When a neutral Ta vacancy in AlZrTaO6 (space group P42nm) (36-atom cell, from the pure elements) is calculated with DFT-PBEsol, the ΔEf is 17.14 eV. We ran DFT-PBEsol on HfZrNi3 (space group Cmc21) and found that its formation energy per atom is -0.42 eV per atom.